* SSe5Sn6 (010) (space group No. 12), 12.6 Å thin film: HISS computed lowest direct bandgap 1.265 eV
* AgCo3NbNi (space group No. 160): DFT-r2SCAN electronic density of states near the Fermi level (within about 0.4 eV) 0.807 states/eV per atom, spin polarization ratio near the Fermi energy -36.36 %, largest on-site spin moment 1.659 μB
* Al3InP2Sb2 (11-20) (space group No. 160), 6.3 Å thin film: N12-SX computed lowest direct bandgap 0.682 eV
* CrN2W (11-20) (space group No. 160), 8.5 Å thin film: BEEF-vdW (remark: not the ground state; doubtful: it includes the strain energy of another functional's geometry) surface formation energy 2.03 J/m2
* Al2MgPdPt2Zr3 (010) (space group No. 38), 12.4 Å thin film: DFT-PBEsol surface formation energy 2.19 J/m2
* CoSc5 (100) (space group No. 12), 15.2 Å thin film: HSEsol (remark: doubtful: it includes the strain energy of another functional's geometry) surface formation energy 1.24 J/m2
* PtS2Sc6 (space group No. 189): DFT-PBEsol average volume per atom 18.4 Å3/atom
* ordered Sn0.125Ge0.625Si0.25 (space group No. 6), neutral Si-on-Sn antisite, supercell size: 32 atoms: DFT-r2SCAN average nearest-neighbor outward relaxation at the defect site -0.177 Å, largest displacement magnitude among host-lattice atoms 0.179 Å